Formula & Space group & Case & Functional & Remark & Result \\
\hline
polar orthorhombic (Pca21) HfO2 with N on 3.12% of the anion sites and H on 3.12% of the anion sites & - & stress-free, Hf32O60N2H2 cell, single domain, axis 1 the long one and 3 along the polarization as counted from fluorite & PBEsol & not checked against measurements & piezoelectric constant d33 -1.2 pm/V; piezoelectric constant d31 -2.4 pm/V; piezoelectric constant d32 -2.0 pm/V; piezoelectric constant d15 -2.5 pm/V; piezoelectric constant d24 7.0 pm/V; piezoelectric constant d33,f of a clamped film (along c) -2.62 pm/V \\
amorphous Ga-Zn-O with Ga:Zn = 1:1 & - & O atom (bonded to 2 Ga and 2 Zn; to 2 Ga and 1 Zn without the defect; 2.05 Å from the defect) at an O vacancy (charge +2; the missing O was bonded to 2 Ga and 1 Zn; nearest metals Ga at 1.7 Å, Ga at 2.0 Å, Zn at 2.3 Å, Ga at 2.6 Å and Ga at 2.7 Å) & r²SCAN & such values missed their lab check; a learned potential made the glass & quadrupole coupling C_Q of ¹⁷O -2.75 MHz; field-gradient asymmetry η 0.47 \\
hydroxylated anatase TiO$_{2}$(001) slab with 4.7 terminally bound OH per nm² of surface & - & O atom (bonded to C and Si, and to Ti of the surface; one of 2 alike) of intact adsorbed Si(nPr)(OMe)3, surface coverage 0.78 nm⁻² & r²SCAN+rVV10 & the real surface's full reconstruction is left out & bond length O-C 1.41 Å; bond length O-Si 1.81 Å; bond length O-Ti (to the surface) 2.06 Å; height above the adsorbate-free surface's top heavy atom 0.4 Å \\
(101) surface of α-cristobalite SiO$_{2}$ with 4.9 F/nm² & - & ligand transfer F* + B(OCH3)3 → OCH3* + BF(OCH3)2, which hands OCH3 to a top Si atom (originally bonded to 3 O and 1 F), 1.63 nm² slab cell & r²SCAN+rVV10 & - & O-Si distance at the transition state (a bond that the reaction forms) 1.73 Å; B-F distance at the transition state (a bond that the reaction forms) 1.63 Å; B-O distance at the transition state (a bond that the reaction breaks) 1.54 Å; F-Si distance at the transition state (a bond that the reaction breaks) 1.91 Å; lower bound on the transition state's imaginary frequency 39 cm-1 \\
amorphous In-Zn-O with In:Zn = 2:1 & - & O atom (bonded to 3 In; 1.83 Å from the defect) at an O vacancy holding two H (charge +2; as one H on metal and a hydroxyl; the missing O was bonded to 4 In; nearest metals In at 1.9 Å, In at 2.0 Å, In at 2.4 Å, In at 2.6 Å and In at 3.3 Å) & r²SCAN & such values missed their lab check; a learned potential made the glass; includes a lasting rearrangement of the glass & quadrupole coupling C_Q of ¹⁷O 3.83 MHz; field-gradient asymmetry η 0.66 \\
amorphous In-Ga-Zn oxide (In:Ga:Zn = 2:3:1) & - & Ga atom (bonded to 5 O at 1.82 to 2.10 Å), defect-free, quenched sample 3 & r²SCAN & such values missed their lab check; a learned potential made the glass & quadrupole coupling C_Q of ⁷¹Ga 17.0 MHz; field-gradient asymmetry η 0.50 \\
zinc-blende indium monophosphide & F$\bar{4}$3m & N-vacancy pair ($\mathrm{N_{P}}$–$\mathrm{V_{P}}$), charge -1, atom: In with 1 N at 2.28 Å, 2 P at 2.63 to 2.76 Å and 1 In at 3.10 Å, 2.3 Å from the defect & HSE06 ΔSCF on r²SCAN geometries & such values missed their lab check, which had only other elements; one k-point can split like atoms by about 0.3 eV & core-level In 3d binding-energy shift (relative to the perfect crystal) -0.45 eV \\
tungsten mononitride (WN) & Pm$\bar{3}$m & Be at the N position ($\mathrm{Be_{N}}$) & optB86b-vdW on r²SCAN geometries & not checked against measurements & solution energy (against bulk Be and N2) 2.02 eV \\
Al7 B1 N8 & Cm & Re at the Al position ($\mathrm{Re_{Al}}$), chemically ordered alloy, 4b site, 4 N neighbors, mean bond length 1.90 Å & DD-RSH-CAM & - & distance from the Re atom to its nearest neighbour, N (charge +1) 1.94 Å; displacement of the Re atom from the lattice site (charge +1) 0.20 Å; distance from the Re atom to its nearest neighbour, N (charge 0) 1.94 Å; displacement of the Re atom from the lattice site (charge 0) 0.31 Å; distance from the Re atom to its nearest neighbour, N (charge -1) 2.06 Å; displacement of the Re atom from the lattice site (charge -1) 0.31 Å \\
surface step MoI$_{4}$* + H* → MoI$_{3}$* + HI* on an Mo(110) slab carrying 10.7 preadsorbed H atoms per nm² & - & slab cell with a surface area of 1.12 nm² & harmonic transition-state theory on optB88-vdW//rev-vdW-DF2 & the same calculation in rev-vdW-DF2 missed its lab check on clean surfaces' barriers; it may split as it lands; the barrier may be too high, as the path starts above the reactants' lowest state; close to its periodic image, so may depend on the cell's size; only an estimate, as no saddle converged; may be too fast, as any rise to the separated fragments isn't counted & log10 of the forward rate constant in s⁻¹ (200 °C, per site at unit coverages) -11.9; log10 of the forward rate constant in s⁻¹ (300 °C, per site at unit coverages) -7.5; log10 of the forward rate constant in s⁻¹ (400 °C, per site at unit coverages) -4.4 \\
beta-Ga2O3 & C2/m & Ti on Ga's site next to interstitial O, charge 0, spin 1/2, on the Ga site with 6 O at a mean 2.00 Å, about C1 symmetry, nucleus: Ga with 6 O at 1.88 to 2.14 Å, 3.35 Å from the atom with the most spin & PBEsol on HSE06 geometries & this charge is never the stable one; the isotropic part lacks core polarization & isotropic ⁶⁹Ga hyperfine coupling a -27.3 MHz; axial ⁶⁹Ga hyperfine coupling b (A∥ = a + 2b) 1.49 MHz \\
SiH3N(CH3)2 adsorbed on Si-terminated C54-TiSi2(111) precovered with 3.9 (Cp) per nm² & - & slab cell with a surface area of 1.82 nm² & optB88-vdW//rev-vdW-DF2 & the same calculation in rev-vdW-DF2 missed its lab check on clean surfaces; it may split as it lands; an adsorbed state may be short-lived; the layer has a lower arrangement that the search missed; the clean surface's cell may differ in width; it binds differently on the clean surface & change in adsorption energy from the clean surface (positive if weaker) 0.41 eV \\
theta-Al2O3 & C2/m & N on O's site, on the O site with 3 Al neighbours at a mean 1.83 Å, net spin 1 μB at charge +2 and 0 μB at charge +1, in a metastable form at charge +1 & DD-r²SCAN & such barriers missed their lab check, and real ones can be far lower & Marcus capture barrier (electron capture at charge +2) 1.69 eV; classical capture barrier from the configuration-coordinate curves (hole capture at charge +1) 0.06 eV; Marcus capture barrier (hole capture at charge +1) 0.09 eV \\
GeH$_{4}$ + SiCl$_{4}$ → GeH$_{3}$Cl + SiHCl$_{3}$ (gas-phase ligand exchange) & - & - & transition-state theory with Eckart tunneling on PW6B95-D3(BJ)//ωB97X-D3(BJ) & not checked against measurements & log10 of the rate constant in cm³ molecule⁻¹ s⁻¹ (100 °C, high-pressure limit) -39.7; log10 of the rate constant in cm³ molecule⁻¹ s⁻¹ (200 °C, high-pressure limit) -34.0; log10 of the rate constant in cm³ molecule⁻¹ s⁻¹ (300 °C, high-pressure limit) -30.3; log10 of the rate constant in cm³ molecule⁻¹ s⁻¹ (400 °C, high-pressure limit) -27.6 \\
Si$_{0.5}$Ge$_{0.5}$(100)-2×1 with 1 ML of H (one on every dimer atom) & - & In atom (in Cl3In; bonded to 3 Cl, and to Ge of the surface) of reacted InCl3 (inserted into a surface Ge-Si bond), surface coverage 0.82 nm⁻² & r²SCAN+rVV10 & one random arrangement of the alloy; other products may be lower & shortest bond length In-Cl 2.34 Å; longest bond length In-Cl 2.74 Å; bond length In-Ge (to the surface) 2.58 Å; height above the adsorbate-free surface's top heavy atom 2.4 Å \\
2H-molybdenum(IV) telluride & - & Mg at the Mo position ($\mathrm{Mg_{Mo}}$) & r²SCAN+rVV10 with HSE06 band edges & such peaks were too low in GaN & emission peak if radiative (electron capture at charge 0) 0.73 eV \\